Calculations on a Ta atom (bonded to 5 Cl, and to F of the surface) of intact adsorbed TaCl5 on α-cristobalite SiO2(101) at a surface fluorine coverage of 4.9 nm⁻² (θ = 0.61 nm⁻²) with r2SCAN+rVV10 yield a shortest bond length Ta-Cl of 2.23 Å, a longest bond length Ta-Cl of 2.34 Å, a bond length Ta-F (to the surface) of 2.50 Å and a height above the adsorbate-free surface's top heavy atom of 1.9 Å.